Computed values

With DFT-r2SCAN, we obtain for an N dangling bond plus added H (two Si back-bonds) near the Si3N4/Al0.25Ga0.75N polar-face interfaces (d = 5.3 Å into a-Si3N4 from the metal-polar (0001) Al0.25Ga0.75N interface (#1)) (remark: one site in one model; this method missed its lab check) a N–H bond length in charge state 0 of 1.024 angstrom, a harmonic ν(N-H) at charge state 0 of 3308 cm^-1, a N-H stretch wavenumber with anharmonic correction, charge 0 of 3098 cm^-1, a N-D stretch frequency in the harmonic approximation, charge state 0 of 2417 cm^-1 and an anharmonic stretch wavenumber of the N-D bond, charge 0 of 2306 cm^-1.
Calculations on a Ga vacancy with added 3 H near the interface of pseudomorphic Al0.25Ga0.75N on GaN(0001) (4.2 Å into the Al0.25Ga0.75N from interface 1, the Ga face, (0001), of GaN against Al0.25Ga0.75N) with DFT-r2SCAN (remark: one site in one model; this method missed its lab check) yield a N–H bond length in charge state 0 of 1.022 angstrom, a harmonic ν(N-H) at charge state 0 of 3385 cm^-1, a N-H stretch wavenumber with anharmonic correction, charge 0 of 3210 cm^-1, a N-D stretch frequency in the harmonic approximation, charge state 0 of 2473 cm^-1 and an anharmonic stretch wavenumber of the N-D bond, charge 0 of 2380 cm^-1.